Simulation summary

compound & symmetry & system & method & remark & result \\
\hline
bixbyite indium sesquioxide & - & bromine atom occupying an oxygen lattice site, defect charge of +3 & r2SCAN & - & Bader effective charge of an individual O atom at a distance of 3.2 Å from the defect center -1.26 e; average Bader charge of 3 O atoms 3.3 Å from the defect center -1.26 e; Bader charge of one In atom 3.3 Å from the defect center (lower value of the 2 types at that distance) 1.87 e; net Bader charge of one indium atom located 3.3 Å from the center of the defect, for the higher-valued of 2 kinds of site there 1.94 e; Bader effective charge of an individual In atom at a distance of 3.4 Å from the defect center 1.93 e; Bader effective charge of an individual In atom at a distance of 3.6 Å from the defect center 1.93 e \\
α-quartz silicon dioxide & P3221 & fluorine atom occupying an oxygen lattice site paired with a boron atom occupying a silicon lattice site, charge 0, atom: O with 1 B at 1.37 Å and 1 Si at 1.62 Å, 1.4 Å from the defect & r2SCAN & - & ground-state Bader charge of O -1.60 e; change in O Bader charge relative to the perfect crystal 0.02 e \\
IGZO & P2/m & zinc–oxygen divacancy, Ga and Zn ordered in rows, charge 0, on the O site with 2 Ga at 1.88 to 2.15 Å and 2 Zn at 1.97 Å, atom: O with 2 Ga at 1.88 to 1.95 Å and 2 Zn at 2.12 to 2.15 Å, 2.3 Å from the defect & r2SCAN & - & ground-state Bader charge of O -1.29 e; change in O Bader charge relative to the perfect crystal 0.01 e \\
MIM structure with a monoclinic HfO2(010) dielectric, TiN(001) electrodes and 3.7 × 10¹⁴ cm⁻² of excess O & - & O atom (bonded to 1 Nb at 1.80 Å and 1 Ti at 1.97 Å with an angle of 122°; bonded to the added Nb; 1.9 Å into the monoclinic HfO2(010) from the electrode's outer plane) at Nb on Hf's site (2.9 Å into the monoclinic HfO2(010) from the electrode's outer plane) in a stack & r2SCAN & one small model of the interface & ground-state Bader charge of O -1.11 e; electron accumulation on the atom upon its core ionization, counted over bands within approx. 1 eV of the Fermi level 0.01 \\
hydroxylated (-111) face of monoclinic-phase HfO2 bearing 2.3 terminal and 2.3 bridging OH groups per square nanometer & - & surface O atom (bonded to Hf, and to Hf of the adsorbate; accepting an H bond from O; 0.1 Å above the adsorbate-free surface's top heavy atom) beside the adsorbed product of the step O-H* + Hf(MeCp)2Me(OMe) → O-Hf(MeCp)2(OMe)* + CH4, at a coverage of 0.76/nm² & r2SCAN on r2SCAN+rVV10 geometries & the product may have lower forms & ground-state Bader charge of O -1.25 e; final-state Bader charge of O, including the core-hole charge -0.76 e \\
monoclinic zirconium oxide & - & oxygen vacancy paired with an aluminum atom occupying a zirconium lattice site, -1 charge state, on the oxygen site with 4 zirconium neighbors between 2.15 and 2.27 Å & r2SCAN & the vacancy's electrons may be shared out unevenly & net Bader charge of one oxygen atom located 3.0 Å from the center of the defect, for the higher-valued of 2 kinds of site there -1.31 e; Bader effective charge of an individual Zr atom at a distance of 3.0 Å from the defect center 2.32 e; Bader effective charge of an individual O atom at a distance of 3.1 Å from the defect center -1.31 e; Bader effective charge of an individual O atom at a distance of 3.3 Å from the defect center -1.31 e; Bader effective charge of an individual Zr atom at a distance of 3.3 Å from the defect center 2.65 e; Bader effective charge of an individual O atom at a distance of 3.4 Å from the defect center -1.37 e \\
H/Si(100)-(2×1) (1 ML, one H per dimer atom) & - & O atom (in C3CoNO4; bonded to N, and to Si of the surface) of reacted Co(CO)3(NO) (inserted into a surface Si-Si bond), at a coverage of 0.85/nm² & r2SCAN on r2SCAN+rVV10 geometries & other products may be lower & ground-state Bader charge of O -1.03 e \\
bare C54-TiSi2(001) & - & O atom (bonded to H and C, and to Ti of the surface) of intact adsorbed hexafluoroacetylacetone (enol), coverage 0.64 per nm² & r2SCAN on r2SCAN+rVV10 geometries & the thin slab distorts; the surface is metastable, as it has a lower form & ground-state Bader charge of O -1.23 e; final-state Bader charge of O, including the core-hole charge -0.82 e; change in adsorbate Bader electron population from the ground state to the core-hole state (overestimates electron transfer) 0.53 \\